Compound, Space group, Method, Result
orthorhombic Mg2Pt3Al9, #63, DFT (r2SCAN), resistivity–mean free path product along the worst axis 54.4 ×10⁻¹⁶ Ω m²
tetragonal Ti4VAu3, #123, DFT (r2SCAN), resistivity–mean free path product along the worst axis 25.9 ×10⁻¹⁶ Ω m²; spin polarization of the current 7 %
tetragonal NbPdAl2, #123, DFT (r2SCAN), resistivity–mean free path product along the worst axis 15.6 ×10⁻¹⁶ Ω m²
hexagonal MnFe6Ge6, #191, DFT (r2SCAN), resistivity–mean free path product along the worst axis 20.5 ×10⁻¹⁶ Ω m²; spin polarization of the current 42 %
orthorhombic La2Rh2Cu, #71, DFT (r2SCAN), resistivity–mean free path product along the worst axis 23.6 ×10⁻¹⁶ Ω m²
hexagonal Hf2V3Ge, #194, DFT (r2SCAN), resistivity–mean free path product along the worst axis 50.9 ×10⁻¹⁶ Ω m²; spin polarization of the current -11 %
MoFeB, Pnma, DFT (r2SCAN), resistivity–mean free path product along the worst axis 22.6 ×10⁻¹⁶ Ω m²
orthorhombic Sc2TiNiIr2Al3, #38, DFT (r2SCAN), resistivity–mean free path product along the worst axis 24.1 ×10⁻¹⁶ Ω m²
tetragonal Sc4MgRu5, #123, DFT (r2SCAN), resistivity–mean free path product along the worst axis 15.2 ×10⁻¹⁶ Ω m²
rhombohedral YMg3Cu8, #160, DFT (r2SCAN), resistivity–mean free path product along the worst axis 16.0 ×10⁻¹⁶ Ω m²
orthorhombic Ir2GeSi, #31, DFT (r2SCAN), resistivity–mean free path product along the worst axis 24.8 ×10⁻¹⁶ Ω m²
hexagonal Th2ScB6C3, #191, DFT (r2SCAN), resistivity–mean free path product along the worst axis 16.7 ×10⁻¹⁶ Ω m²
tetragonal Ti2Ni2In, #127, DFT (r2SCAN), resistivity–mean free path product along the worst axis 35.8 ×10⁻¹⁶ Ω m²
tetragonal LaPt2SnSb, #129, DFT (r2SCAN), resistivity–mean free path product along the worst axis 22.7 ×10⁻¹⁶ Ω m²
Li4Cu3O6, Cm, DFT (r2SCAN), resistivity–mean free path product along the worst axis 925 ×10⁻¹⁶ Ω m²; spin polarization of the current 100 %
monoclinic Ca2In2Ga, #12, DFT (r2SCAN), resistivity–mean free path product along the worst axis 70.7 ×10⁻¹⁶ Ω m²
NbPd2Pt, Pmmn, DFT (r2SCAN), resistivity–mean free path product along the worst axis 22.7 ×10⁻¹⁶ Ω m²
hexagonal Hf3Zr3FeSn2, #189, DFT (r2SCAN), resistivity–mean free path product along the worst axis 32.0 ×10⁻¹⁶ Ω m²; spin polarization of the current 10 %
hexagonal Y3PtGa3Sn2, #189, DFT (r2SCAN), resistivity–mean free path product along the worst axis 20.9 ×10⁻¹⁶ Ω m²
tetragonal La2Zn5Al3, #115, DFT (r2SCAN), resistivity–mean free path product along the worst axis 19.7 ×10⁻¹⁶ Ω m²
orthorhombic Rh4Pt, #71, DFT (r2SCAN), resistivity–mean free path product along the worst axis 4.26 ×10⁻¹⁶ Ω m²
orthorhombic NbMnAl, #74, DFT (r2SCAN), resistivity–mean free path product along the worst axis 53.7 ×10⁻¹⁶ Ω m²
orthorhombic Zr2Sb, #62, DFT (r2SCAN), resistivity–mean free path product along the worst axis 27.7 ×10⁻¹⁶ Ω m²
orthorhombic Ti12Al3Sn, #47, DFT (r2SCAN), resistivity–mean free path product along the worst axis 17.6 ×10⁻¹⁶ Ω m²; spin polarization of the current -14 %
orthorhombic CuPdO2, #47, r²SCAN+U, resistivity–mean free path product along the worst axis 90.7 ×10⁻¹⁶ Ω m²
monoclinic CuPdTe2, #12, DFT (r2SCAN), resistivity–mean free path product along the worst axis 25.1 ×10⁻¹⁶ Ω m²
PtIn6Ge2, P-62m, DFT (r2SCAN), resistivity–mean free path product along the worst axis 15.0 ×10⁻¹⁶ Ω m²
BaAuIn2, Cmcm, DFT (r2SCAN), resistivity–mean free path product along the worst axis 28.1 ×10⁻¹⁶ Ω m²
monoclinic YMg11Pt, #12, DFT (r2SCAN), resistivity–mean free path product along the worst axis 16.6 ×10⁻¹⁶ Ω m²
orthorhombic NbV2Sb, #40, DFT (r2SCAN), resistivity–mean free path product along the worst axis 42.6 ×10⁻¹⁶ Ω m²
La4Sb2AsTe, P2/m, r²SCAN+rVV10, resistivity–mean free path product along the worst axis 35.6 ×10⁻¹⁶ Ω m²
La6Sb3As2Se, C2/m, r²SCAN+rVV10, resistivity–mean free path product along the worst axis 50.6 ×10⁻¹⁶ Ω m²